DFT results

transition-state theory on PBEsol with r2SCAN+rVV10's prefactor run on individual Ag adatom at the Cu(111) B-step with triangular microfacets (remark: the same calculation in r2SCAN+rVV10 missed its lab check on barriers; the prefactor is assumed, and may be tenfold off) finished: rate per path of descending the step by exchange (25 °C) = 1.5e+07 s⁻¹, rate per path of descending the step by exchange (100 °C) = 1.4e+08 s⁻¹, rate per path of descending the step by exchange (250 °C) = 1.9e+09 s⁻¹, rate per path of descending the step by exchange (400 °C) = 8e+09 s⁻¹
transition-state theory on RPBE with PBEsol's prefactor run on a single W adatom at a B step (with a triangular microfacet) of Rh(111) (remark: the same calculation in r2SCAN+rVV10 missed its lab check on barriers; the adatom is metastable, as it's lower once it enters or rearranges the surface; the prefactor is assumed, and may be tenfold off) finished: rate per path of descending the step by exchange (25 °C) = 1.2e+11 s⁻¹
transition-state theory on RPBE with PBEsol's prefactor run on Ir/Ir(111), single adatom at an A-type step with alternating Ir and Ni edge atoms (remark: the same calculation in r2SCAN+rVV10 missed its lab check on barriers; the adatom is metastable, as it's lower once it enters or rearranges the surface; the added element's arrangement is assumed; the prefactor is assumed, and may be tenfold off) finished: rate per path of descending the step by exchange (25 °C) = 2.9e+08 s⁻¹, rate per path of descending the step by exchange (100 °C) = 1.9e+09 s⁻¹, rate per path of descending the step by exchange (250 °C) = 1.6e+10 s⁻¹, rate per path of descending the step by exchange (400 °C) = 5.1e+10 s⁻¹